[PBEsol] MgLa2FeSe6 (space group R-3, no. 148): transverse wave speed c_T in a polycrystalline solid = 1.301 km/s, Θ_D (elastic) = 155.9 K
[HSE06] MgAg2SiS4 (space group I-42m, no. 121), at 4 gigapascals: calculated E_gap = 2.9 eV